Simulation summary

According to r²SCAN, GaHf (Pbcm, orthorhombic) has a DOS at E_F with SOC of 0.41 per eV per atom. At the r²SCAN level, Mo2Pd3Pt4 (C2/m, monoclinic) shows a DOS at E_F with SOC of 0.57 per eV per atom.